Calculated properties

(-111)-oriented monoclinic HfO2 after surface hydroxylation (2.3 × 10¹⁴ terminal and 2.3 × 10¹⁴ bridging OH groups/cm²), F atom (bonded to S; one of 5 alike) of intact adsorbed SF6, adsorption density 0.76 nm⁻² / PBEsol ΔSCF on r²SCAN+rVV10 geometries (remark: not checked against measurements; less sure, as electrons probably drifted into a level that the hole pulls down) / F 1s BE shift (reference: F attached to S in SF6 vapor) -0.93 eV
hydroxylated α-Al2O3(0001) surface with 15.3 bridging OH groups per nm², F atom (in F4Mo; bonded to Mo; accepting an H bond from O; one of 4 alike) of the adsorbed product of the step O-H* + O-MoF5* → (O)2MoF4* + HF (earlier: MoF6 binds at O-H and loses F as HF), adsorption density 0.73 nm⁻² / PBEsol ΔSCF on r²SCAN+rVV10 geometries (remark: not checked against measurements; the product may have lower forms) / F 1s BE shift (reference: F attached to Mo in MoF6 vapor) -4.86 eV
hydroxylated α-cristobalite SiO2(101) (single silanols, 4.9 OH/nm²), F atom (bonded to Al; accepting an H bond from O; one of 2 alike) of intact adsorbed AlF3, adsorption density 0.61 nm⁻² / r²SCAN ΔSCF on r²SCAN+rVV10 geometries (remark: not checked against measurements) / F 1s BE shift (reference: F attached to Al in AlF3 vapor) -1.62 eV / initial-state contribution to the F 1s core-level shift relative to F bonded to Al in gas-phase AlF3 -0.64 eV / final-state component ΔE_final of the F 1s shift from F bonded to Al in AlF3 gas -0.98 eV